{"formula": "a-InGaZnO₄ at a low density of 5.24 g/cm³", "case": "O atom (bonded to 1 In and 2 Ga; 2.78 Å from the defect) at an O vacancy holding two H (charge +2; as one H on metal and a hydroxyl; the missing O was bonded to 2 Ga and 1 Zn; nearest metals Ga at 1.8 Å, Zn at 2.0 Å, Ga at 2.7 Å, Zn at 3.1 Å and Zn at 3.6 Å)", "xc": "r2SCAN", "remark": "not checked against measurements; a learned potential made the glass; without the cell's charged background, about 0.2 eV higher per unit of positive charge; with the core hole its sign may differ", "initial-state chemical shift of the O 1s binding energy from its mean in the defect-free film [eV]": 0.08, "O 1s BE shift (initial state only, same atom, defective minus pristine) [eV]": 0.10}